First-principles data

Compound, Case, Theory, Remark, Estimated asymptotic outward kinetic energy of HfCl4 for an initial recoil energy of 20.44 eV [eV], Estimated asymptotic outward kinetic energy of HfCl4 for an initial recoil energy of 27.38 eV [eV]
amorphous HfO2 after 2.5 per nm² O-to-2 Cl replacements on the bare surface, "recoil ejection of HfCl from the surface, kick along the outward surface normal applied to HfCl as a unit, bridging ligands included, 3 Hf-O, 3 Hf-Cl and 1 Cl-Hf surface bonds, Hf 3.63 Å beneath the topmost atom, 1.19 nm² supercell, T = 0 K", r2SCAN molecular dynamics, not checked against measurements; a learned potential made the glass, 2.41, 9.23